First-principles data

[r2SCAN+rVV10] delafossite ScCuO2 (R-3m), Cd-on-Sc substitution, 1 in 13: total spin moment per cell = 1 μB, largest local spin magnetic moment μ_spin = 0.107 μB
[GGA-PBEsol] Ni2Sn (P63/mmc), Fe substituting for Ni (11-fold site), 1 in 24: density of states within about 0.4 eV of the Fermi energy = 0.629 states/eV per atom, spin polarisation near the Fermi level = -6.10 %, total spin moment per cell = 1.88 μB, largest local spin magnetic moment μ_spin = 1.714 μB
[r²SCAN] intermetallic BaSrZn2Sn2 (P-3m1), neutral Zn on the Sn site, 24-atom cell: average nearest-neighbor outward relaxation at the defect site = -0.127 angstrom, maximum host-atom displacement Δr_max = 0.127 angstrom
[r2SCAN+D3(BJ)] titanium vanadium tin sulfide (Ti2VSn2S10) (C2/m): a-axis length = 30.33 angstrom, unit-cell parameter b = 3.517 angstrom, unit cell dimension c = 5.790 angstrom, density = 3.790 g cm⁻³, mean nearest-neighbour distance = 2.417 angstrom, ∠(a, c) of the conventional cell = 90.09 degrees
[HSE06] intermetallic K3NaZn2Sn2 (Pm), Sr-on-K substitution (site 3 of 3), 1 in 12: calculated widest band gap in the vicinity of the Fermi level = 0.409 eV, calculated occupied-unoccupied gap = 0.000 eV
[r²SCAN] intermetallic ScZrPtPd, slab model of the (110) surface, about 9 Å thick: density of states within about 0.2 eV of the Fermi energy = 0.857 states/eV per atom
[MACE-MPA-0 (machine-learned potential)] Hg4Mg6S2TeSe7 (Pm): compression modulus = 42 GPa
[HSE06] intermetallic La2AgAuGa4 (Amm2): formation energy = -0.7 eV atom⁻¹
[r2SCAN+rVV10] vanadium cobalt germanide (VCoGe) (Pnma), (1 0 0) surface plane, 14.9 Å film: work function φ = 4.1 eV
[GGA-PBEsol] manganese cobalt germanide (MnCo4Ge6) (I-42m): a-axis length = 6.042 angstrom, unit cell dimension c = 8.541 angstrom, density = 7.739 g cm⁻³, mean nearest-neighbour distance = 2.311 angstrom, minimum nearest-neighbour distance = 2.253 angstrom
[DD-RSH-CAM] SnSiO3 (R-3), neutral O vacancy, 30-atom cell: calculated widest band gap in the vicinity of the Fermi level = 2.674 eV, calculated occupied-unoccupied gap = 2.674 eV
[LDA+SOC] cerium rhodium germanide (CeRh2Ge2) (I4/mmm) (remark: doubtful): largest local spin magnetic moment μ_spin = 0.240 μB; vs experiment: ordered moment 2.15 μB (for Ce)